Computed values

compound, space group, theory, density [g/cm³], energy above competing phases [meV/atom], cohesive energy [eV/atom], states at Fermi level [per eV per atom]
Ru2TaIn, "Fm-3m, cubic", DFT-r2SCAN, 13.05, -80, 6.15, 0.04